Pb2AgLaMg [I-4m2, #119] | LDA | enthalpy of formation: -0.32 eV per atom
AuTi4AsC2 [P-6m2, #187] | revTPSS (remark: doubtful: it includes the strain energy of another functional's geometry) | enthalpy of formation: -0.87 eV per atom
Cs3RbSe2 [Ibam] | SevenNet-0+D3(BJ) (machine-learned potential) | enthalpy of formation: -1.11 eV per atom
W2V6Ti3Ta [R-3m, #166], R-3m ordering, 12% unlike pairs | r2SCAN | enthalpy of formation: 0.00 eV per atom
BiPbPO6 [P312, #149] | r2SCAN | enthalpy of formation: -1.44 eV per atom
Al2Ni3PtHf2 [P3m1, #156] | LAK (remark: doubtful: it includes the strain energy of another functional's geometry) | enthalpy of formation: -0.75 eV per atom
Hg2Mg3S3Te2 [I-4m2, #119] | HSE06 | enthalpy of formation: -0.87 eV per atom
Tm2PdPtBi2 [P-4m2] | PBEsol | enthalpy of formation: -0.84 eV per atom
Ga4Zn2La3 [C2/m, #12] | PBEsol | enthalpy of formation: -0.59 eV per atom
Sr2GeO2S2 [C2/m] | PBEsol | enthalpy of formation: -1.94 eV per atom
BiIrPb2O6 [R-3, #148] | MACE-MPA-0 (machine-learned potential) | enthalpy of formation: -1.13 eV per atom
SiGa [I-4m2, #119] | LDA | enthalpy of formation: 0.24 eV per atom
MoCu3Te4 [P-43m] | mBEEF (remark: doubtful: a missing or small moment may come from starting with too little spin, or none) | enthalpy of formation: -0.14 eV per atom
Cu3RuMg4 [P4/mmm, #123] | PBEsol | enthalpy of formation: 0.00 eV per atom
CdHgS2 [P21/m] | HSE06 (remark: doubtful: it includes the strain energy of another functional's geometry) | enthalpy of formation: -0.37 eV per atom
ZnAl4Sb4S [R3m] | r2SCAN | enthalpy of formation: -0.37 eV per atom
VReFe4 [F-43m] | SevenNet-0 (machine-learned potential) | enthalpy of formation: -0.20 eV per atom
PbBaO2 [P4/mmm, #123] | r²SCAN+rVV10 | enthalpy of formation: -1.97 eV per atom
NiSeS [P213, #198] | BEEF-vdW | enthalpy of formation: -0.21 eV per atom
Sn4Hg4S2Te5Se [P2/m, #10] | PET-OMat-S (machine-learned potential) | enthalpy of formation: -0.14 eV per atom
TaPt6Pb [Amm2] | r2SCAN | enthalpy of formation: -0.41 eV per atom
CoCsBr3 [P63/mmc, #194] | r2SCAN | enthalpy of formation: -1.36 eV per atom
Ca6As3P [Cm, #8] | LDA (remark: doubtful: it includes the strain energy of another functional's geometry) | enthalpy of formation: -1.26 eV per atom
In4N2AsSb [Pmm2, #25] | PET-OMAD-S (machine-learned potential) | enthalpy of formation: 0.16 eV per atom
SnGe4Si7 [P3m1, #156] | rSCAN (remark: doubtful: it includes the strain energy of another functional's geometry) | enthalpy of formation: 0.06 eV per atom
Al3GaP3As [P3m1, #156] | HSE06 | enthalpy of formation: -0.64 eV per atom
UNaSe4 [R-3m, #166] | MS-PBEl (remark: doubtful: this method may have relaxed the cell to another structure than the given one) | enthalpy of formation: -0.64 eV per atom
ScCsSe2O8 [P-3m1] | GAM | enthalpy of formation: -1.33 eV per atom
Ni2Cu4Ti2B [I4/mmm, #139] | HSE06 | enthalpy of formation: 0.07 eV per atom
Ag4Pt5 [I4/mmm, #139] | WC (remark: doubtful: it includes the strain energy of another functional's geometry) | enthalpy of formation: 0.03 eV per atom
BeCd6Te7 [R3m, #160] | MACE-MPA-0 (machine-learned potential) | enthalpy of formation: -0.42 eV per atom
HfZn2SiO6 [R3, #146] | RPA@r²SCAN | enthalpy of formation: -2.63 eV per atom